Simulation summary

Crystal & Space group & Case & Theory & Result \\
\hline
AgInZrTe3 & #2 & P-for-Te substitution (P_Te) (3-fold site), 1 of 18 replaced & r2SCAN & computed ε(lowest unoccupied) − ε(highest occupied) 0.000 eV \\
Ca2CoTeO6 & P21/c & In substituting for Ca, 1 in 8 & PBEsol & computed ε(lowest unoccupied) − ε(highest occupied) 0.000 eV \\
strontium dialuminate (SrAl4O7) & #15 & Cd-for-Al substitution (Cd_Al) (site 1 of 2), 1 of 16 replaced & DD-RSH-CAM & computed ε(lowest unoccupied) − ε(highest occupied) 5.694 eV; total magnetic moment per cell 1 μB; largest local spin magnetic moment μ_spin 0.722 μB \\
Si3Ge2Sn & #6 & In-for-Si substitution (In_Si) (site 5 of 6), 1 of 12 replaced & r2SCAN & computed ε(lowest unoccupied) − ε(highest occupied) 0.000 eV \\